Simulation summary

wurtzite SiC(10-10), H-terminated 10.7 Å slab by PET-OMat-S (machine-learned potential) → surface energy referenced to the bulk and molecular H2 -0.155 J/m²
zincblende Si0.5Ge0.5(110) (F-43m, #216), H-terminated 7.9 Å slab by DFT (PBE) → surface energy referenced to the bulk and molecular H2 0.213 J/m²
trigonal ordered Sn0.25Si0.75(11-20) (P3m1, #156), H-terminated 6.1 Å slab by DFT (LDA) (remark: doubtful: it includes the strain energy of another functional's geometry) → surface energy referenced to the bulk and molecular H2 0.019 J/m²
ST12 Ge(001), H-terminated 5.4 Å slab by DFT (PBE) → surface energy referenced to the bulk and molecular H2 0.458 J/m²
trigonal Si3Ge2Sn(11-20) (P3m1, #156), H-terminated 4.0 Å slab by DFT (LDA) (remark: doubtful: it includes the strain energy of another functional's geometry) → surface energy referenced to the bulk and molecular H2 0.062 J/m²
rhombohedral ordered Sn0.5Ge0.5(0001) (R-3m, #166), H-terminated 14.1 Å slab by RPBE (remark: doubtful: it includes the strain energy of another functional's geometry) → surface energy referenced to the bulk and molecular H2 0.326 J/m²
hexagonal diamond Sn(0001) (P63/mmc, #194), H-terminated 3.9 Å slab by DFT (LDA) (remark: doubtful: it includes the strain energy of another functional's geometry) → surface energy referenced to the bulk and molecular H2 0.291 J/m²
trigonal ordered Sn0.25Ge0.75(11-20) (P3m1, #156), H-terminated 4.2 Å slab by PET-OMAD-S (machine-learned potential) → surface energy referenced to the bulk and molecular H2 0.329 J/m²
orthorhombic ordered Si0.5Sn0.5(001) (Pmma, #51), H-terminated 18.1 Å slab by DFT (PBEsol) → surface energy referenced to the bulk and molecular H2 0.825 J/m²
diamond cubic Si (Fd-3m), (001) surface, 16.3 Å film, hydrogen-capped by DFT (PBE) (remark: doubtful: it includes the strain energy of another functional's geometry) → surface energy referenced to the bulk and molecular H2 0.418 J/m²
lonsdaleite (C) (P63/mmc, #194), (10-10) slab, H-terminated 4.4 Å slab by PET-OMat-S (machine-learned potential) → surface energy referenced to the bulk and molecular H2 -0.857 J/m²
Si5C (I-4m2), (100) surface, 5.3 Å film, hydrogen-capped by DFT (PBEsol) → surface energy referenced to the bulk and molecular H2 -0.217 J/m²
rhombohedral ordered Ge0.25Si0.75(11-20) (R3m, #160), H-terminated 7.8 Å slab by DFT (PBE) (remark: doubtful: it includes the strain energy of another functional's geometry) → surface energy referenced to the bulk and molecular H2 0.083 J/m²
orthorhombic SnSi2Ge3(010) (Imm2, #44), H-terminated 12.1 Å slab by DFT (r2SCAN) → surface energy referenced to the bulk and molecular H2 0.241 J/m²
GeSi5 (I-4m2), (100) surface, 3.9 Å film, hydrogen-capped by DFT (r2SCAN) (remark: doubtful: it includes the strain energy of another functional's geometry) → surface energy referenced to the bulk and molecular H2 0.174 J/m²
trigonal Si3GeSn2(11-20) (P3m1, #156), H-terminated 8.2 Å slab by DFT (r2SCAN) → surface energy referenced to the bulk and molecular H2 0.002 J/m²
SiGe3 (P3m1), (11-20) surface, 4.0 Å film, hydrogen-capped by PET-OMat-S (machine-learned potential) → surface energy referenced to the bulk and molecular H2 0.197 J/m²